Simulation summary

Task: estimate the DFT (PBEsol) result for LaGaOSe2 [Pbcm].
Answer: total (electronic + ionic) dielectric constant 21.5

Q: What does MACE-MPA-0 (machine-learned potential) give for NaRbO2 [Imm2]?
A: The K_0 is 24 GPa.